First-principles data

* NaLi₂CrO₄ [I4̄2m, tetragonal], Mg replacing Na, substituted fraction x = 1/4: r2SCAN+rVV10 substitution energy -1.15 eV
* VTe2H [R3m], Nb substituting for V, 1 in 13: r2SCAN+D3(BJ) substitution energy -0.87 eV
* TiSnPt₂S₈ [P2/m, monoclinic], Nb replacing Pt (site 1 of 2), substituted fraction x = 1/4: LAK (remark: doubtful: it includes the strain energy of another functional's geometry) substitution energy -1.38 eV
* K₂TcF₆ (potassium hexafluorotechnetate(IV)) [P3̄, trigonal], Ba replacing K, substituted fraction x = 1/6: DFT-PBEsol substitution energy -2.67 eV
* ScZrRuCo [F-43m], Ni substituting for Co, 1 in 8: DFT-PBEsol (remark: doubtful: the cells may be in different spin or electronic states, so their differences needn't come from the stated change) substitution energy -0.10 eV
* ε-InSe [P-6m2], Be substituting for Se (site 2 of 2), 1 in 16: HSE06+D3(BJ) (remark: doubtful: it includes the strain energy of another functional's geometry) substitution energy 4.77 eV
* Mo₃Ni [Pm3̄n, cubic], Pd replacing Ni, substituted fraction x = 1/8: r2SCAN+rVV10 substitution energy 0.19 eV
* Cs₂K₂ZnSb₂ [R3̄m, rhombohedral], As replacing Sb, substituted fraction x = 1/8: DFT-PBEsol substitution energy 0.03 eV
* alpha-NbPd₃, Li replacing Pd (site 2 of 2), substituted fraction x = 1/27: DFT-PBEsol substitution energy 0.79 eV
* Sr₄GeTeI₂ [P2/m, monoclinic], P replacing Ge, substituted fraction x = 1/4: DFT-PBEsol substitution energy -1.49 eV
* karrooite (MgTi2O5) [Cmcm], Zn substituting for Ti, 1 in 12: r2SCAN+rVV10 substitution energy 9.53 eV
* Nb₂MoSi₂ [P4/mbm, tetragonal], Cr replacing Mo, substituted fraction x = 1/6: DFT-PBEsol substitution energy 0.50 eV
* In₃Al₃P₄As₂ [P3m1, trigonal], S replacing P (site 4 of 4), substituted fraction x = 1/12: DFT-PBEsol substitution energy 0.15 eV
* L12 Pt3In [Pm-3m], Sn substituting for Pt, 1 in 24: DFT (LDA) (remark: doubtful: it includes the strain energy of another functional's geometry) substitution energy -0.55 eV
* InAl₄P₂As₃ [I4̄m2, tetragonal], Ti replacing In, substituted fraction x = 1/5: MS0 (remark: doubtful: it includes the strain energy of another functional's geometry) substitution energy -0.30 eV
* RhIn₅ [I4/mcm, tetragonal], Mg replacing In (10-fold site), substituted fraction x = 1/20: PET-OMat-S (machine-learned potential) substitution energy -0.43 eV